Calculated properties

When the band of the symmetric C-H stretch of CH3 bonded to C (mixed with the symmetric C-H stretch of CH2 bonded to C and N; 2 modes per cell) at the reacting site after the step O-SiMe3* + SiH2(NEt2)2 → O-SiH2(NEt2)* + SiMe3(NEt2) (earlier: SiMe3(NMe2) binds at O-H and loses NMe2 as HNMe2) on hydroxylated (101) face of α-cristobalite SiO$_{2}$ with 4.9 OH nm⁻² present as single silanols (1.6 nm² cell) is calculated with rev-vdW-DF2 (remark: not checked against measurements; the product may have lower forms), the IR band intensity per simulation cell (electric field along the surface normal) is 8.7 km/mol.